Simulation summary

Compound	Case	Method	Remark	IR intensity per cell with the field normal to the surface [km/mol]
α-cristobalite SiO2(101) with 4.9 single silanols per nm²	band of the umbrella of CH3 bonded to Si (3 modes per cell) at the reacting site before the step O-SiMe3* + ZrCp(NMe2)3 → O-Zr(C5H5)(NMe2)2* + SiMe3(NMe2) (earlier: SiMe3(NMe2) binds at O-H and loses NMe2 as HNMe2), 1.6 nm² cell	rev-vdW-DF2	not checked against measurements	17